Calculated properties

PrNi₂B₂C in I4/mmm
functional: r2SCAN meta-GGA
DOS(E_F): 0.35 per eV per atom

Y₄RuAg₃ in P4/mmm
functional: r2SCAN meta-GGA
V_zz(Ru): 2.37 ×10²¹ V/m²
EFG asymmetry (Ru): 0.00
magnitude of the Ru quadrupole coupling constant: 26.4 MHz
max. NQR freq. (Ru): 7.92 MHz

InTeF in P2₁/m
functional: r2SCAN+rVV10
shear modulus: 6.9 GPa
E-modulus: 19.1 GPa
Poisson ratio: 0.37
theoretical density: 5.81 g/cm³
hydrostatic bulk modulus: 21.1 GPa
universal elastic anisotropy index: 13

Sc₂Ni₄GaSi₃ in P-4m2
functional: r2SCAN meta-GGA
ε_1 at 633 nm: -1.1
imaginary part of the relative permittivity at 633 nm: 11

Ta₂NiTe₆ in C2/m
functional: r2SCAN+rVV10
reflectance trough wavelength: 480 nm
reflectance at the dip: 35 %

BiSc₆Te₅ in C2/m
functional: r2SCAN+rVV10
remark: metallic, and in good metals electrons carry most of the heat
B/G: 2.00
longitudinal speed of sound: 4.35 km s⁻¹
shear wave velocity: 2.38 km s⁻¹
average sound speed v_avg: 2.65 km s⁻¹
Debye temperature T_D: 269 K
minimum lattice contribution to the thermal conductivity: 0.59 W m-1 K-1

LaYPd₄Ge₂ in P-6m2
functional: r2SCAN meta-GGA
per-atom electron population of the occupied La(5d) states: 1.9
occupied La 5d band centre relative to E_F: -2.59 eV
per-atom electron population of the occupied La(4f) states: 0.2
occupied La 4f band centre relative to E_F: -2.21 eV
per-atom electron population of the occupied Y(4d) states: 1.9
occupied Y 4d band centre relative to E_F: -2.81 eV

NbFeGe in P4/nmm
functional: r2SCAN meta-GGA
ρλ along the worst axis: 33.5 ×10⁻¹⁶ Ω m²